Compound, System, Method, Remark, Result
"*COOH → *CO2 + *H on CO*-precovered Ru(10-15), 8.9 CO* nm⁻²", A = 1.35 nm², optB88-vdW//rev-vdW-DF2, "the same calculation in rev-vdW-DF2 missed its lab check on clean surfaces' barriers; the layer rearranges into a higher form than its reference, and a lower one may exist; the search may have missed a lower arrangement of the layer", "activation energy from the adsorbed reactant 1.17 eV; activation energy of the reverse reaction from the separately adsorbed products 1.22 eV; transition-state destabilization relative to the clean surface, both energies referenced to the gas (positive = less stable) 0.94 eV"
"loss of one H atom from adsorbed (CH3)2NNH2 to the Ir(111) surface, leaving CH3N(CH2)NH2* and H*, at a chlorine precoverage of 7.8 atoms per nm²", A = 1.03 nm², r2SCAN+rVV10//rev-vdW-DF2, the same calculation in rev-vdW-DF2 missed its lab check on clean surfaces' barriers; the search may have missed a lower arrangement of the layer, "activation energy from the adsorbed reactant 0.80 eV; transition-state destabilization relative to the clean surface, both energies referenced to the gas (positive = less stable) 0.63 eV"
"*SiH(CH3)3 → *Si(CH3)3 + *H on CH3*-precovered Mo(110), 7.1 CH3* nm⁻²", A = 1.12 nm², rev-vdW-DF2, this method missed its lab check on clean surfaces' barriers, activation energy from the adsorbed reactant 0.49 eV
the reaction AlH(CH3)2* → Al(CH3)2* + H* on Al-terminated Al3Ti(110) precovered with 15.0 F per nm², 1.4 nm² cell, RPBE//rev-vdW-DF2, the surface itself rearranges; an adsorbed state may be short-lived; the layer has a lower arrangement that the search missed; the saddle has no imaginary mode on a rigid slab; may include a further rebuilding of the surface, activation energy from the adsorbed reactant 0.18 eV
decomposition of adsorbed SiH to H and Si adatoms over cobalt/silicon-terminated CoSi2(110), -, r2SCAN+rVV10//rev-vdW-DF2, the same calculation in rev-vdW-DF2 missed its lab check, activation energy from the adsorbed reactant 0.77 eV
Al(N(CH3)2)2(acac)* → Al(N(CH3)2)2* + acac* on the Al/Ru-terminated RuAl(110) surface, acac: acetylacetonate, r2SCAN+rVV10//rev-vdW-DF2, the same calculation in rev-vdW-DF2 missed its lab check; the slab's lower magnetic state isn't used, activation energy from the adsorbed reactant 0.77 eV; transition-state energy relative to the gas-phase reactant -2.59 eV
surface reaction CH3N(CH2)CHCH(O)N(CH3)CH3_ads → CH3N(CH)CHCH(O)N(CH3)CH3_ads + H_ads on single-crystal Co(0001), -, optB88-vdW//rev-vdW-DF2, the same calculation in rev-vdW-DF2 missed its lab check, activation energy from the adsorbed reactant 0.44 eV
"surface reaction CHNH2* → CHNH* + H* over η2-CuAl(001) (Al/Cu termination, b < c < a setting)", -, RPBE//rev-vdW-DF2, -, activation energy from the adsorbed reactant 1.00 eV
AlH3Cl* → AlH3* + Cl* on the Al-terminated D0₂₃ ZrAl3(110) surface, -, rev-vdW-DF2, this method missed its lab check, activation energy from the adsorbed reactant 0.15 eV
reaction CCHCHCHCHC* → 2 CHCHC* on Si/Ti-terminated C54-TiSi2(131) (axes a < b < c), -, r2SCAN+rVV10//rev-vdW-DF2, the same calculation in rev-vdW-DF2 missed its lab check, activation energy from the adsorbed reactant 1.18 eV
the reaction cyclo[C(CH3)(SiI2)CHCHCHCH]* → cyclo[C(CH3)(SiI)CHCHCHCH]* + I* on Si-terminated HfSi(210) (axes b < c < a), -, RPBE//rev-vdW-DF2, the top lies below the separated reactants or products, activation energy from the adsorbed reactant -0.27 eV
Rh(hfac)(CO)2* → Rh(CF3C(O)CC(CF3)O)(CO)2* + H* on Rh(111) at 11.4 Al per nm² precoverage, "1.57 nm² cell, hfac: hexafluoroacetylacetonate", r2SCAN+rVV10//rev-vdW-DF2, "the same calculation in rev-vdW-DF2 missed its lab check on clean surfaces' barriers; the surface itself rearranges; it may split as it lands; the layer has a lower arrangement that the search missed; the layer rearranges into a higher form than its reference, and a lower one may exist; the search may have missed a lower arrangement of the layer; the slab's lower magnetic state isn't used", activation energy from the adsorbed reactant 2.28 eV
the reaction SiH2I2* → SiHI2* + H* on Mo/Si-terminated tetragonal MoSi2(110), -, RPBE//rev-vdW-DF2, it probably has a faster way to split, activation energy from the adsorbed reactant 0.55 eV; transition-state energy relative to the gas-phase reactant -0.87 eV
surface reaction CH3I_ads → CH3_ads + I_ads on single-crystal Pt(111), -, optB88-vdW//rev-vdW-DF2, the same calculation in rev-vdW-DF2 missed its lab check, activation energy from the adsorbed reactant 0.68 eV; transition-state energy relative to the gas-phase reactant -0.39 eV
reaction Al(CH3)2Cl* → Al(CH3)Cl* + CH3* on Al-terminated γ-TiAl(110) precovered with 8.8 CH3 per nm², A = 1.37 nm², r2SCAN+rVV10//rev-vdW-DF2, "the same calculation in rev-vdW-DF2 missed its lab check on clean surfaces' barriers; the surface itself rearranges; the layer rearranges into a lower form than its reference; an adsorbed state may be short-lived; the layer has a lower arrangement that the search missed; the barrier may be too high, as the path starts above the reactants' lowest state; the saddle has no imaginary mode on a rigid slab; counts from the reactant's rearranged layer; the top may be too high, as its layer is in a higher form than the reactant's; the search may have missed a lower arrangement of the layer; may include a further rebuilding of the surface; the layer is metastable; DFT didn't follow the whole path; the slab's lower magnetic state isn't used", activation energy from the adsorbed reactant 0.41 eV
reaction Sc(cyclo[CCHCHCHCH])CpCl* → ScCpCl* + cyclo[CCHCHCHCH]* on Sc/Si-terminated ScSi(010) (axes c < a < b), -, r2SCAN+rVV10//rev-vdW-DF2, the same calculation in rev-vdW-DF2 missed its lab check; the saddle has no imaginary mode on a rigid slab; DFT didn't follow the whole path, activation energy from the adsorbed reactant 1.41 eV
the reaction AlHCl2* → AlHCl* + Cl* on Al/Cu-terminated θ-CuAl2(101), -, r2SCAN+rVV10//rev-vdW-DF2, the same calculation in rev-vdW-DF2 missed its lab check, activation energy from the adsorbed reactant 0.06 eV; transition-state energy relative to the gas-phase reactant -1.55 eV
reaction RuCl2(CO)3* → RuCl(CO)3* + Cl* on Ru/Si-terminated CsCl-type RuSi(110) with 3.1 N(CH3)2 per nm² preadsorbed, A = 0.97 nm², optB88-vdW//rev-vdW-DF2, "the same calculation in rev-vdW-DF2 missed its lab check on clean surfaces' barriers; the surface itself rearranges; the barrier may be too high, as the path starts above the reactants' lowest state", activation energy from the adsorbed reactant 1.13 eV
reaction SiCl4* → SiCl3* + Cl* on Ni-terminated δ-Ni2Si(100) (axes b < a < c) precovered with 5.7 Cl per nm², A = 1.05 nm², optB88-vdW//rev-vdW-DF2, the same calculation in rev-vdW-DF2 missed its lab check on clean surfaces' barriers; DFT didn't follow the whole path, activation energy from the adsorbed reactant 0.77 eV
elementary step SiH3CH3* → SiH2CH3* + H* on the Si termination of Mo3Si(110) at 11.1 nm⁻² C precoverage, A = 1.35 nm², r2SCAN+rVV10//rev-vdW-DF2, the same calculation in rev-vdW-DF2 missed its lab check on clean surfaces' barriers; the surface itself rearranges; the layer rearranges into a lower form than its reference; an adsorbed state may be short-lived; it may split as it lands; the layer has a lower arrangement that the search missed; counts from the reactant's rearranged layer; may include a further rebuilding of the surface, activation energy from the adsorbed reactant 0.43 eV
Al–F bond cleavage in Al(N(CH3)2)2F* to give Al(N(CH3)2)2* and F* on the Al-terminated (10-11) surface of Ni2Al3, -, rev-vdW-DF2, this method missed its lab check, activation energy from the adsorbed reactant 1.19 eV; transition-state energy relative to the gas-phase reactant -2.15 eV
the reaction CH3CH2CH2* → CH3CH2CH* + H* on Si/Ti-terminated Ti5Si3(0001), -, optB88-vdW//rev-vdW-DF2, "the same calculation in rev-vdW-DF2 missed its lab check; the program warned about an electronic state; the barrier may be too low, as DFT didn't follow the whole path", activation energy from the adsorbed reactant 0.99 eV
elementary step Rh(CH2CHCH2)(CO)2* → Rh(CH2CHCH2)(CO)* + CO* over the Al/Rh termination of RhAl(110) after deposition of 15.8 Al atoms per nm², A = 1.01 nm², RPBE//rev-vdW-DF2, the surface itself rearranges, activation energy from the adsorbed reactant 0.46 eV; transition-state energy relative to the gas-phase reactant -0.02 eV
bond scission in Ta(CH3)3Cl2* yielding Ta(CH3)3Cl* + Cl* on Al-terminated Al3Ta(110) after adsorption of an additional 17.2 Al atoms nm⁻², A = 1.4 nm², optB88-vdW//rev-vdW-DF2, the same calculation in rev-vdW-DF2 missed its lab check on clean surfaces' barriers, activation energy from the adsorbed reactant 0.32 eV; transition-state energy relative to the gas-phase reactant -0.29 eV
reaction Hf(N(CH3)2)2(NH2)(Cp)* → Hf(N(CH3)2)2Cp(NH)* + H* on Hf/N-terminated HfN(100), -, optB88-vdW//rev-vdW-DF2, "the same calculation in rev-vdW-DF2 missed its lab check; the barrier may be too low, as DFT didn't follow the whole path", activation energy from the adsorbed reactant 0.90 eV
reaction Pt(CH3)2(Cp)* → Pt(CH3)2* + (Cp)* on Si-terminated PtSi(011) (axes b < a < c), -, RPBE//rev-vdW-DF2, "the barrier may be too low, as DFT didn't follow the whole path", activation energy from the adsorbed reactant 0.26 eV
adsorbed SiH3CH3 → adsorbed SiH2CH3 + adsorbed H on Ni/Si-terminated NiSi(111) bearing 1.9 Me-amd ligands per nm², "1.54 nm² cell, Me-amd: N,N'-dimethylacetamidinate", r2SCAN+rVV10//rev-vdW-DF2, the same calculation in rev-vdW-DF2 missed its lab check on clean surfaces' barriers; the search may have missed a lower arrangement of the layer, activation energy from the adsorbed reactant 0.45 eV; transition-state energy relative to the gas-phase reactant 0.07 eV
reaction Ni(CH2CHCH2)(Cp)* → Ni(CH2CHCH2)* + (Cp)* on Si-terminated NiSi2(111) precovered with 5.2 CH3 per nm², A = 1.15 nm², r2SCAN+rVV10//rev-vdW-DF2, the same calculation in rev-vdW-DF2 missed its lab check on clean surfaces' barriers; DFT didn't follow the whole path, activation energy from the adsorbed reactant 0.71 eV; transition-state energy relative to the gas-phase reactant -0.20 eV
surface reaction PH2_ads → PH_ads + H_ads on single-crystal Cu(111), -, rev-vdW-DF2, this method missed its lab check, activation energy from the adsorbed reactant 0.54 eV
surface decomposition of N(CH3)2* to CH3NCH2* + H* on the Al termination of NiAl(100), -, r2SCAN+rVV10//rev-vdW-DF2, "the same calculation in rev-vdW-DF2 missed its lab check; the barrier may be too low, as DFT didn't follow the whole path", activation energy from the adsorbed reactant 0.90 eV
the reaction Zr(CH2)(CH3)Cp2* → Zr(CH3)Cp2* + CH2* on Si-terminated ZrSi2(021) (axes c < a < b), -, r2SCAN+rVV10//rev-vdW-DF2, the same calculation in rev-vdW-DF2 missed its lab check, activation energy from the adsorbed reactant 0.46 eV